First-principles data

Q: What does r²SCAN+rVV10 give for LiScSe2 [R-3m]?
A: The density is 4.28 g/cc, the energy relative to competing phases is -71 meV per atom and the E_coh per atom is 4.64 eV/atom.

Task: estimate the r2SCAN result for Fe7Ni8Si8 [F-43m].
Answer: density 5.75 g/cc, energy relative to competing phases 256 meV per atom, E_coh per atom 4.80 eV/atom and Fermi-level density of states 0.19 per eV per atom

Task: estimate the revTPSS result for Rh2ZnB2 [I4/mmm].
Answer: density 9.10 g/cc and Fermi-level density of states 0.25 per eV per atom

Task: estimate the r2SCAN result for Sc3Rh4Hg2H [I4/mmm].
Answer: density 9.87 g/cc, energy relative to competing phases 73 meV per atom, E_coh per atom 4.36 eV/atom and Fermi-level density of states 0.38 per eV per atom

Q: What does PBEsol give for ordered CuW0.5Mo0.5O4 [P-1]?
A: The density is 6.69 g/cc.

Task: estimate the r2SCAN result for BeZrN2 [Cm].
Answer: density 4.85 g/cc and E_coh per atom 6.16 eV/atom

Task: estimate the HSE06 result for Bi12Ta3ReO28 [P1].
Answer: density 9.25 g/cc

Q: What does r2SCAN give for TiSiS [P4/nmm]?
A: The density is 4.02 g/cc, the energy relative to competing phases is 40 meV per atom, the E_coh per atom is 5.17 eV/atom and the Fermi-level density of states is 0.22 per eV per atom.

Q: What does r2SCAN give for Ag3Ir4O14 [R-3m]?
A: The density is 8.63 g/cc, the energy relative to competing phases is 58 meV per atom, the E_coh per atom is 4.21 eV/atom and the Fermi-level density of states is 0.53 per eV per atom.

Q: What does r2SCAN give for Mn2AsTe [P-6m2]?
A: The density is 6.22 g/cc, the energy relative to competing phases is 124 meV per atom, the E_coh per atom is 3.30 eV/atom and the Fermi-level density of states is 0.41 per eV per atom.

Task: estimate the r²SCAN+rVV10 result for ordered PdGa0.5Al0.5Os2As2Te3 [P-1].
Answer: density 9.77 g/cc, energy relative to competing phases 75 meV per atom and E_coh per atom 4.57 eV/atom

Q: What does r²SCAN+rVV10 give for AsS3 [P321]?
A: The density is 2.47 g/cc, the energy relative to competing phases is 74 meV per atom and the E_coh per atom is 3.11 eV/atom.

Task: estimate the r²SCAN+rVV10 result for Ca2MgTe3 [Cmc21].
Answer: density 4.49 g/cc, energy relative to competing phases 41 meV per atom and E_coh per atom 3.88 eV/atom

Task: estimate the r2SCAN result for Fe2W2O9 [Cmmm].
Answer: density 6.36 g/cc, energy relative to competing phases 97 meV per atom, E_coh per atom 5.89 eV/atom and Fermi-level density of states 0.13 per eV per atom

Task: estimate the r2SCAN result for RbHfAsS [R3m].
Answer: density 6.00 g/cc and E_coh per atom 4.55 eV/atom

Task: estimate the r2SCAN result for RhIrP [Fm-3m].
Answer: density 12.82 g/cc, energy relative to competing phases -5 meV per atom, E_coh per atom 5.98 eV/atom and Fermi-level density of states 0.27 per eV per atom

Task: estimate the r2SCAN result for Co2Ni2Pt5 [P4/mmm].
Answer: density 16.48 g/cc, energy relative to competing phases 14 meV per atom, E_coh per atom 5.37 eV/atom and Fermi-level density of states 0.81 per eV per atom

Q: What does r2SCAN give for rhombohedral BaTiO3?
A: The density is 5.94 g/cc, the energy relative to competing phases is -41 meV per atom and the E_coh per atom is 6.46 eV/atom.
As measured, BaTiO3 (phase II) has a density of 6.02 g/cm³ (calculated density, as from X-ray cell).

Q: What does LDA give for Pt4Si [Cmmm]?
A: The density is 17.96 g/cc, the energy relative to competing phases is 20 meV per atom and the Fermi-level density of states is 0.47 per eV per atom.

Q: What does r²SCAN+rVV10 give for MgCdGe2N4 [Pc]?
A: The density is 5.69 g/cc, the energy relative to competing phases is 4 meV per atom and the E_coh per atom is 4.28 eV/atom.

Task: estimate the r2SCAN result for Mg2Ti3Pt23 [P2/m].
Answer: density 18.15 g/cc, energy relative to competing phases 100 meV per atom, E_coh per atom 5.82 eV/atom and Fermi-level density of states 0.94 per eV per atom

Task: estimate the PBEsol result for Sc2MgC [P3m1].
Answer: density 2.78 g/cc, energy relative to competing phases 60 meV per atom and Fermi-level density of states 0.69 per eV per atom

Task: estimate the r²SCAN+rVV10 result for Mg2Sb4SiBr8 [P3m1].
Answer: density 4.14 g/cc and E_coh per atom 3.04 eV/atom

Q: What does r2SCAN give for Ac3MnSi5 [P-62m]?
A: The density is 6.79 g/cc, the energy relative to competing phases is 10 meV per atom, the E_coh per atom is 4.74 eV/atom and the Fermi-level density of states is 0.41 per eV per atom.

Task: estimate the r2SCAN result for Zr2NiN [Cmcm].
Answer: density 7.32 g/cc, energy relative to competing phases 89 meV per atom, E_coh per atom 6.32 eV/atom and Fermi-level density of states 0.67 per eV per atom

Task: estimate the r2SCAN result for Hf5W3O19 [P-1].
Answer: density 8.94 g/cc, energy relative to competing phases 33 meV per atom and E_coh per atom 7.17 eV/atom

Q: What does r2SCAN give for LiRhAl2 [P-3m1]?
A: The density is 4.52 g/cc, the E_coh per atom is 4.19 eV/atom and the Fermi-level density of states is 0.435 per eV per atom.

Task: estimate the r²SCAN+rVV10 result for K5SbH3I [Pmc21].
Answer: density 2.50 g/cc, energy relative to competing phases 22 meV per atom and E_coh per atom 2.22 eV/atom

Q: What does r2SCAN give for Ta4CN3 [P63/mmc]?
A: The density is 14.83 g/cc, the energy relative to competing phases is 77 meV per atom, the E_coh per atom is 7.84 eV/atom and the Fermi-level density of states is 0.24 per eV per atom.

Task: estimate the r²SCANh result for Ca15Zn4GeO20 [P1].
Answer: density 3.97 g/cc and energy relative to competing phases 101 meV per atom

Task: estimate the r²SCAN+rVV10 result for CuAu-ordered GaSb0.5As0.5 [P-4m2].
Answer: density 5.49 g/cc, energy relative to competing phases 35 meV per atom and E_coh per atom 3.27 eV/atom

Task: estimate the r²SCAN+rVV10 result for ordered TlIn0.5Al0.5P2 [I-4].
Answer: density 5.64 g/cc, energy relative to competing phases 110 meV per atom and E_coh per atom 3.34 eV/atom